Calculated properties

Crystal & Symmetry & Functional & Volume per atom [Å³ per atom] \\
\hline
TiMo3Ge8 & Pm & DFT (PBEsol) & 15.7 \\